Computed values

According to ensemble Monte Carlo (on r2SCAN's valleys corrected by HSE06), ordered ZnTe0.2Se0.8 [I-4m2] has a mean electron velocity over the first 50 nm of travel (E = 100 kV/cm) of 3.47 10⁷ cm/s and an electron drift velocity at 100 kV/cm of 0.79 10⁷ cm/s.
At the ensemble Monte Carlo (on r2SCAN's valleys corrected by HSE06) level, Hg2ZnS3 [Cmc21] shows a mean electron velocity over the first 50 nm of travel (E = 100 kV/cm) of 3.32 10⁷ cm/s and an electron drift velocity at 100 kV/cm of 1.15 10⁷ cm/s.
At the ensemble Monte Carlo (on r2SCAN's valleys corrected by HSE06) level, CsYZnTe3 [Cmcm] (remark: with couplings borrowed from higher states) shows a mean electron velocity over the first 50 nm of travel (E = 100 kV/cm) of 1.05 10⁷ cm/s and an electron drift velocity at 100 kV/cm of 0.90 10⁷ cm/s.
According to ensemble Monte Carlo (on r2SCAN's valleys corrected by HSE06), KLi2As [Pmmn] has a mean electron velocity over the first 50 nm of travel (E = 100 kV/cm) of 1.39 10⁷ cm/s and an electron drift velocity at 100 kV/cm of 1.22 10⁷ cm/s.
At the ensemble Monte Carlo (on r2SCAN's valleys corrected by HSE06) level, SrZn2N2 [P-3m1] shows a mean electron velocity over the first 50 nm of travel (E = 100 kV/cm) of 2.47 10⁷ cm/s and an electron drift velocity at 100 kV/cm of 2.74 10⁷ cm/s.
At the Monte Carlo on r2SCAN's valleys level, MgCd2Te3 [Cc] (bands: r2scan, direction: fastest, kelvin: 300, field: 100, length: 50) shows a mean electron velocity over the first 50 nm of travel (E = 100 kV/cm) of 3.14 10⁷ cm/s and a μe along the field (Monte Carlo) of 700 cm²/Vs.
According to ensemble Monte Carlo (on r2SCAN's valleys corrected by HSE06), ordered Mg0.25Cd0.25Zn0.5Se [I-42m] has a mean electron velocity over the first 50 nm of travel (E = 100 kV/cm) of 2.92 10⁷ cm/s and an electron drift velocity at 100 kV/cm of 1.08 10⁷ cm/s.
At the ensemble Monte Carlo (on r2SCAN's valleys corrected by HSE06) level, chalcopyrite AgGaS2 [I-42d] shows a mean electron velocity over the first 50 nm of travel (E = 100 kV/cm) of 2.59 10⁷ cm/s and an electron drift velocity at 100 kV/cm of 1.31 10⁷ cm/s.